Calculated properties

r2SCAN run on KHfO₅As [#15] finished: heat of formation = -2.48 eV/atom
r2SCAN run on Cu₁₃Ba [#226] finished: heat of formation = -0.01 eV/atom
r²SCAN+rVV10 run on ThBrCl3 [Cmcm] finished: heat of formation = -2.32 eV/atom
r2SCAN run on AlPd₂Mg₂ [#15] finished: heat of formation = -0.63 eV/atom
r²SCAN+rVV10 run on C₄H₁₁GaN₂S₂ [#14] finished: heat of formation = -0.27 eV/atom
r²SCAN+rVV10 run on C₁₁H₁₄N₂OS [#2] finished: heat of formation = -0.16 eV/atom
r2SCAN run on Cs5Au2O [Cmcm] finished: heat of formation = -0.56 eV/atom
r2SCAN run on SbP2O7 [Pna21] finished: heat of formation = -2.06 eV/atom
r2SCAN run on Ba3MgZn [Cmcm] finished: heat of formation = -0.07 eV/atom
r2SCAN run on Rh₃Ni₃S₈ [#166] finished: heat of formation = -0.56 eV/atom
r2SCAN run on InCuMg [#62] finished: heat of formation = -0.11 eV/atom
r2SCAN run on Al₅AgNiLa [#44] finished: heat of formation = -0.44 eV/atom
r2SCAN run on KNa2FeH6 [P-1] finished: heat of formation = -0.16 eV/atom
r2SCAN run on Al₄NbTi₅ [#123] finished: heat of formation = -0.30 eV/atom
r²SCAN+rVV10 run on LaBaS₂ [#166] finished: heat of formation = -2.43 eV/atom
r2SCAN run on ZnRhLa₄ [#216] finished: heat of formation = -0.42 eV/atom
r2SCAN run on In₄La₉C [#87] finished: heat of formation = -0.48 eV/atom
r2SCAN run on Ca₂N₂S [#15] finished: heat of formation = -1.33 eV/atom
r2SCAN run on type-I clathrate K₄Si₂₃ finished: heat of formation = -0.03 eV/atom
r²SCAN+rVV10 run on CuAs7PS7Cl [P21/c] finished: heat of formation = -0.24 eV/atom
r²SCAN+U run on Rb4K2Fe2O5 [C2/m] finished: heat of formation = -1.47 eV/atom
r2SCAN run on Co₂ScP₂ [#139] finished: heat of formation = -0.98 eV/atom
r2SCAN run on ZrLaAs₂ [#166] finished: heat of formation = -1.55 eV/atom
r2SCAN run on CrNi₂Se₄ [#2] finished: heat of formation = -0.47 eV/atom